Simulation summary

Compound	Case	Theory	Remark	Result
Au₂Pb/6H-SiC(0001̄)	-	r2SCAN	-	energy per unit interface area 1.15 J m-2
Sb in place of Si at the interface of TiC(111) on 4H-SiC(000-1)	3.05×10¹⁴ per cm²	HSE06	a nearly equal site gives another shift; an idealized interface; the same calculation in r2SCAN failed its lab check on Si and Ge	E_interface − E_bulk(4H-SiC) of the dopant -0.14 eV